Simulation summary

According to ωB97X-D3(BJ), the gas-phase addition of BCl3 onto Ta((CH3)3CN)(N(CH3)2)3, yielding the adduct Ta(BCl2NC(CH3)3)(N(CH3)2)3Cl (remark: a species has a lower, rearranged form) has a Hirshfeld charge on the Ta in the product of 0.68 e and a Hirshfeld charge on the B in the product of 0.14 e.